First-principles data

Task: estimate the r²SCAN result for an O atom (bonded to 2 In, 1 Ga and 1 Zn at 1.91 to 2.20 Å) in a-InGaZnO4 cooled at a rate of 3 × 10¹² K/s (undefected host, quenched structure no. 1) (remark: such values missed their lab check; a learned potential made the glass).
Answer: ¹⁷O NMR quadrupolar coupling parameter C_Q 3.78 MHz and electric-field-gradient (EFG) asymmetry η 0.32